DFT results

orthorhombic ordered Ta0.5Nb0.5As0.5P0.5 (100) surface (space group Imm2, No. 44), 8.4 Å film | GGA-PBE | electron work function: 4.64 eV
RuRhAl2 (space group P4/mmm), (110) surface, 6.3 Å film | PW91 (remark: doubtful) | density of electronic states g(E) within roughly 0.2 eV on either side of the Fermi level: 0.753 states/eV per atom
hexagonal RhPtCu6 (space group P-6m2, No. 187), v_Cu^{×} center (site 2 of 2), 24-atom cell, from the pure elements | GGA-PBEsol | ΔEf: 1.43 eV
antifluorite Li2S (space group Fm-3m) | HSE06@PBE | calculated minimum direct band gap: 5.296 eV
monoclinic ordered Si0.5Ge0.375Sn0.125 (space group Cm, No. 8) | GFN1-xTB (tight binding) | calculated energy gap between occupied and unoccupied states: 0.000 eV
monoclinic Sn3Ag4In5 (space group Cm, No. 8) | PET-MAD-S 1.6 (machine-learned potential) | volume per atom: 22.9 Å3/atom
SnSSe (space group Cm), sheet, 2 layers | PBE+D3(BJ) (remark: doubtful) | E_vac − E_CBM: 5.33 eV
diamond cubic Si (001) surface, 10.9 Å film, hydrogen-capped | vdW-DF-cx | valence band maximum below the vacuum level: 5.06 eV
cubic K4SeS4 (space group P-43m, No. 215) | GGA-PBE (remark: doubtful) | direction-averaged hole mass mh (harmonic mean): 4.059 m_e
NiH, (001) surface slab, about 7 Å thick, with Li for the outermost Ni | AM05 | density of electronic states g(E) within roughly 0.2 eV on either side of the Fermi level: 0.290 states/eV per atom
orthorhombic ordered Ta0.5Nb0.5N (space group Pmm2, No. 25), C_N center (next to 2 Nb and 4 Ta), 1 in 16 | GGA-PBE (remark: doubtful) | density of electronic states g(E) within roughly 0.4 eV on either side of the Fermi level: 0.170 states/eV per atom
cubic PtCdPb (space group F-43m, No. 216) | MACE-MPA-0 (machine-learned potential) | heat of formation: -0.22 eV atom⁻¹
tetragonal Sr2SnBiP2 (110) surface (space group P4mm, No. 99), 6.3 Å film | GGA-PBE | average nearest-neighbor distance ⟨dNN⟩: 2.693 Å | slab thickness between the outermost nuclei: 3.764 Å | smallest interatomic separation: 2.500 Å
hcp Pd, v_Pd^{×} center, 36-atom cell, from the pure elements | MEAM (force field) | ΔEf: 1.49 eV; vs measured: Pd (phase not stated): vacancy formation energy 1.85 eV (monovacancy enthalpy)
monoclinic Zn3SSeTe (space group Cm, No. 8) | HSE06@PBE | calculated band gap: 1.83 eV
rhombohedral ordered Mg0.5Cd0.5S (space group R-3m, No. 166), In_Cd center, 1 in 7 | GGA-PBEsol | substitution energy E_sub: 0.44 eV
monoclinic Bi3SbSe2Te4 (space group Pm, No. 6), two-dimensional crystal, 2 layers | DFT-LDA (remark: doubtful) | E_vac − E_CBM: 4.78 eV
hexagonal ThRhAl (10-10) surface (space group P-62m, No. 189), 18.4 Å film | GGA-PBEsol | density of electronic states g(E) within roughly 0.2 eV on either side of the Fermi level: 0.704 states/eV per atom
B2 ScCd (110) surface, 14.8 Å film | GGA-PBEsol | electron work function: 3.95 eV
trigonal ordered K0.5Na1.5TeO3 (space group P-3, No. 147) | r²SCAN | crystal density: 3.900 g/cm3 | average nearest-neighbor distance ⟨dNN⟩: 2.088 Å | unit-cell parameter a: 5.929 Å | cell length c: 6.423 Å | mean interatomic distance between potassium and its 6 nearest neighbouring atoms: 2.625 Å | mean interatomic distance between sodium and its 6 nearest neighbouring atoms: 2.626 Å
cubic Cs2NbSbO6 (space group Fm-3m, No. 225) | r²SCAN | bulk modulus B: 166 GPa
Ag3Br2I (space group I4/mmm), (110) surface, 11.6 Å film | PET-MAD-S 1.6 (machine-learned potential) | γ_surf: 0.14 J/m2
trigonal Ga3AsSb2 (11-20) surface (space group P3m1, No. 156), 8.5 Å film | GGA-PBE | E_vac − E_CBM: 3.95 eV
SnPtS2Se2 (space group Pm), sheet, 2 layers | HSE | calculated minimum direct band gap: 1.813 eV
trigonal CuZnO2 (space group P3m1, No. 156), Zn_Cu^{×} center (site 3 of 3), 48-atom cell | AM05 | density of electronic states g(E) within roughly 0.4 eV on either side of the Fermi level: 0.681 states/eV per atom
Y2AsPO8 (space group I-4m2) | DFT-LDA | polycrystalline transverse sound velocity: 3.589 km/s | θD from elastic constants: 521.2 K
orthorhombic InGaAsBi (space group Pmm2, No. 25), Sn_In center, 12.5% Sn | GGA-PBE | unit-cell parameter a: 4.451 Å | b-axis lattice constant: 4.466 Å | cell length c: 6.379 Å | average bond length at the dopant site (4 nearest neighbors): 2.828 Å | ΔV_atom/V_atom: 0.722 %
ZrV2 (space group I41/amd), Na substituting for Zr, under +2.4% of biaxial strain in the (001) plane, 1 in 8 | r²SCAN | density of electronic states g(E) within roughly 0.4 eV on either side of the Fermi level: 1.436 states/eV per atom
Na3AuS2 (space group R-3c), neutral H interstitial, 24-atom cell, from the pure elements | GGA-PBEsol | ΔEf: 1.48 eV
monoclinic ordered In0.5Ga0.25Al0.25Sb (space group Cm, No. 8) | GGA-PBE | longitudinal sound velocity vl (polycrystalline): 3.759 km/s | polycrystalline transverse sound velocity: 2.128 km/s | θD from elastic constants: 219.3 K
rocksalt LaSe | DFT-LDA | density of electronic states g(E) within roughly 0.4 eV on either side of the Fermi level: 0.579 states/eV per atom
GeSi3O8 (space group C2), Ga substituting for Si (site 1 of 2), 1 in 6 | LAK | total spin magnetic moment of the cell: 1 Bohr magnetons | highest spin magnetic moment among all atomic sites: 0.172 Bohr magnetons